Calculated properties

K₂In₂SnO₆ (space group C2/m, monoclinic) by DFT-r2SCAN → formation energy -1.9 eV/atom
AgZn₂InS₄ (space group I4̄, tetragonal), temperature: 900, bands: hse06, carriers: holes, doping: 19 by perturbation theory (r2SCAN) → electronic permittivity, as AMSET was given it 6.0
ordered PbTe₀.₅S₀.₅ (space group R3̄m, rhombohedral) by DFT-HSE06 → formation energy -0.5 eV/atom
GdBN2 (space group R-3c) by DFT-r2SCAN (remark: the magnetic order is undecided) → largest atomic moment 6.90 μB, magnetisation 0.00 T, lead of parallel spins over the best other order -4 meV per magnetic atom
Y5Si2Sb2 (space group Cmce) by G0W0 from r2SCAN → lifetime of electrons at 2 eV by G0W0 4.3 fs, inelastic mean free path of electrons at 2 eV by G0W0 1.3 nm, inelastic mean free path of electrons at 5 eV by G0W0 0.3 nm, lifetime of holes at 2 eV by G0W0 7.2 fs, inelastic mean free path of holes at 2 eV by G0W0 1.1 nm
Ca2Ru3O8 (space group C2/m) by DFT-r2SCAN → calculated band gap 0.4 eV
Cu₃TaTeSe₂S (space group Cm, monoclinic) by r2SCAN+rVV10 → formation energy -0.5 eV/atom
quartz-type BPO₄ by DFT-r2SCAN → shear modulus 89 GPa, Young's modulus 203 GPa
Y3Ni3Sb4 (space group I-43d) by DFT-PBEsol → net magnetic moment 0.0 μB/atom
Cs₂HfO₃ (space group Cmcm, orthorhombic) by DFT-r2SCAN → density 6.33 g/cm³, energy above competing phases -71 meV/atom, cohesive energy 5.40 eV/atom
cubic LaAlO3 (space group Pm-3m) by DFT-HSE06 → calculated least direct gap 5.02 eV, calculated band gap with spin-orbit coupling 4.86 eV; vs expt.: LaAlO3 (amorphous): band gap 5.6 eV; LaAlO3 (perovskite, R-3c): band gap 5.6 eV
Na₄CrO₅ (space group I4, tetragonal) by Boltzmann equation in r2SCAN → share of the lattice thermal conductivity that is tunnelling between modes at 300 K by the Boltzmann equation in r2SCAN 15.56 %, ratio of the best direction's lattice thermal conductivity to the worst's at 300 K by the Boltzmann equation in r2SCAN 1.19, lattice thermal conductivity in its worst direction at 300 K by the Boltzmann equation in r2SCAN 2.67 W/(m K), mean width of the phonons, as a share of their frequency, at 300 K by the Boltzmann equation in r2SCAN 4.35 %, mean lattice thermal conductivity in r2SCAN at 300 K 3.01 W/(m K)
Al(SO4)F (space group P-1), (010) surface by r2SCAN+rVV10 → ionization energy 9.4 eV
KSmS2 (space group R-3m) by a model fitted to full electron-phonon transport (PBEsol, on bands fitted to HSE06's) (remark: not converged) → best power factor with electrons, as a mean over directions, by a model fitted to full matrix elements 6.0 μW/(cm K²)
Ba3In (space group P63/m), gap: HSE06, wavelength: 365, period: 100, width: 30, height: 150 by Meep, on PBEsol → wire-grid extinction ratio at 365 nm 17.0 dB, wire-grid transmittance at 365 nm 62 %
AlS (space group R3m), temperature: 476 by r2SCAN+D4 → lattice thermal conductivity along c at 476 K by the Boltzmann equation in r2SCAN 1.41 W/(m K)
Ca2SeBr2 (space group P-3m1) by HSE06+D3 → calculated least direct gap 4.88 eV, calculated band gap with spin-orbit coupling 4.04 eV, density 3.72 g/cm³, energy above competing phases 7 meV/atom
Ba₄LaO(BO₃)₃ (space group Cm, monoclinic) by DFT-r2SCAN → density 4.88 g/cm³, energy above competing phases 27 meV/atom, cohesive energy 6.37 eV/atom
In₂AlN₃ (space group Cmc2₁, orthorhombic) by DFT-r2SCAN → shear modulus 77 GPa, Young's modulus 200 GPa
(112) Be₂SnSiAs₄ surface (space group I4̄, tetragonal) by DFT-r2SCAN (remark: may be polar) → surface energy 1.0 J/m2
ZrNbO₄ (space group C2/m, monoclinic) by r2SCAN+rVV10 → volume 14 Å³/atom
GdTaB₄ (space group P6/mmm, hexagonal) by Meep, on r2SCAN → wire-grid extinction ratio at 365 nm 28.6 dB, wire-grid transmittance at 365 nm 65 %
(010) Pb₂MgUO₆ surface (space group P2₁/c, monoclinic) by DFT-r2SCAN → surface energy 0.7 J/m2
Ti₈ON₇ (space group Fm3̄m, cubic) by DFT-r2SCAN → shear modulus 186 GPa, Young's modulus 458 GPa